Simulation summary

Compound, Symmetry, Case, Method, Remark, Result
RhP3, Im-3, -, r2SCAN+rVV10//rev-vdW-DF2, not checked against measurements, harmonic enthalpy of formation at 298 K (from solid Rh and black phosphorus) -0.665 eV/atom
gaseous MnOBr2, -, name: dibromooxomanganese, ωB97X-D3(BJ), -, zero-point energy 0.125 eV
gaseous c-Si5H10, -, name: cyclopentasilane, PBE0-D3(BJ)//ωB97X-D3(BJ), not checked against measurements, anion vertical detachment energy 0.68 eV
step H2O* + I* → HI* + OH* on the Al-terminated (001) facet of the θ phase of CuAl2, -, -, optB88-vdW//rev-vdW-DF2, not checked against measurements, reaction energy (each species adsorbed separately) 0.42 eV
nitrogen substituting for oxygen in amorphous InGaZnO4, -, "where the host O atom was bonded to Zn at 1.92, 1.95 and 2.22 Å and to In at 2.09 Å", HSE06 (relaxed in HSE06), "a learned potential made the glass; not checked against measurements, and a related check on crystals missed; one site in one model", "reaction energy of filling the O vacancy (negative if favourable) (from ½N2, charge 0 when empty and -1 when filled, Fermi level at the conduction band minimum) 0.82 eV; reaction energy of filling the O vacancy (negative if favourable) (from ½N2, charge +2 when empty and -1 when filled, Fermi level at the conduction band minimum) 0.39 eV"
supported Ru_3 cluster on a graphene sheet, -, "lowest-energy structure found, unreacted with the surface", DFT (PBEsol), the same calculation in r2SCAN+rVV10 missed its lab check, binding energy per atom against isolated adatoms (positive if bound) 1.49 eV; energy to detach one atom as an isolated adatom 2.93 eV; energy per atom relative to the bulk metal 3.95 eV; binding energy per atom against free atoms (positive if bound) 3.82 eV
amorphous SiO2 with a surface OH concentration of 4.1 per nm², -, "reaction (O)2Hf(NEtMe)2* + H2O → (O)2Hf(NEtMe)(OH)* + HNEtMe (co-reactant's ligand exchange; following O-H* + Hf(NEtMe)4 → O-Hf(NEtMe)3* + HNEtMe and then O-H* + O-Hf(NEtMe)3* → (O)2Hf(NEtMe)2* + HNEtMe; the grafted Hf is bonded to two O of the surface), 1.45 nm² surface cell", RPBE//r2SCAN+rVV10, not checked against measurements; one patch of a glass that a learned potential made; the reference surface relaxed to a lower form, "adsorption energy before reaction (negative if bound) -0.18 eV; reaction energy (from the separated reactants to the separated products) -0.84 eV; reaction energy (from the separated reactants to the separated products, at the best site found) -0.79 eV; reaction energy (from the separated reactants to the adsorbed products, before desorption) -0.60 eV; desorption energy of the gaseous product -0.25 eV"
exchange equilibrium [Sn(OH)6]^2- + H3PO4 <=> [Sn(HPO4)(OH)4(H2O)]^2- + H2O in aqueous medium, -, "ligand, in any protonation state: phosphate", DLPNO-CCSD(T)/CBS//B3LYP-D4 plus ωB97M-V/SMD solvation with no outer waters, "not checked against measurements, and ωB97M-V/SMD's mean absolute error on binding constants is 8.1 log units", log10 of the equilibrium constant at 25 °C 17.6
CoSi2, Fm-3m, "freestanding 1.77-nm-thick (100)-oriented thin film, 13 atomic layers, Si-terminated on both sides, T = 300 K, transport along [001]", RPBE on rescaled r2SCAN geometries, not checked against measurements, ballistic conductance per width 19.9 G₀/nm; ballistic conductance per cross-sectional area 0.861 ×10¹⁵ S/m²; ratio to the bulk's ballistic conductance per area 1.09; ratio to the bulk's conductivity (at the same constant relaxation time) 0.919
gas-phase ion-pair formation e⁻ + GaMe2Br → GaMeBr⁺ + CH3⁻ + e⁻, -, -, B2GP-PLYP-D3(BJ)//ωB97X-D3(BJ), not checked against measurements, thermochemical threshold energy at 0 K 9.99 eV
Ru(0001) (clean surface), -, "reaction APTES → Si(OEt)2(C3H8N)* + OEt* (APTES = (3-aminopropyl)triethoxysilane), 1.01 nm² supercell", RPBE//r2SCAN+rVV10, not checked against measurements, reaction energy (from the separated reactants to the adsorbed products) 0.71 eV
Cu(acac)2 adsorbed on bare Cu(111), -, "coverage 0.67 per nm², intact", r2SCAN+rVV10, -, deformation energy of the surface 0.24 eV; deformation energy of the adsorbate 1.37 eV; interaction energy of the deformed adsorbate and surface -3.54 eV; nonlocal dispersion term of the adsorption energy -1.21 eV
vapor-phase conversion of Pt(CH3)2 into PtH(CH3)3 via CH4 oxidative addition, -, -, PBE0-D3(BJ) on a saddle from the learned potential OrbMol-v2, not checked against measurements; DFT didn't confirm this saddle, transition-state electronic energy relative to the separated reactants (singlet path) 60.8 kJ/mol
an isolated pair of neutral Mo atoms, -, "lowest electronic state found, relative to the separate atoms", scalar-relativistic MP2, "not checked against measurements; less sure, as one determinant describes the pair poorly", interaction energy (1 Å apart) 176.6 eV; interaction energy (1.1 Å apart) 102.6 eV; interaction energy (1.2 Å apart) 58.02 eV; interaction energy (1.3 Å apart) 30.60 eV
near-surface outward diffusion of atomic O in the Al-terminated Al3Ta(110) slab, -, "absorbed O (up to 2.15 Å deep) to adsorbed, each in its lowest-energy site, 1.4 atoms/nm²", BEEF-vdW on rescaled rev-vdW-DF2 geometries, not checked against measurements, overall barrier (without zero-point energy) 0.61 eV
B-doped silica glass with B/Si = 4/15 (simulated as Si30B8O72), -, "reaction B-O + HF → B-F + H-O of one molecule with one B-O bond, for one 1.37 Å B–O bond chosen for a low-energy transition state, attacked B bonded to 3 O, leaving O bonded to 1 B and 1 Si with a bond angle of 125°", transition-state theory on r2SCAN+rVV10, not checked against measurements; the glass is a bond-switching model; the attacked bond doesn't fully break; no tunnelling or back reaction, "log10 of the prefactor in s⁻¹ (including the zero-point term, 900 °C) 12.1"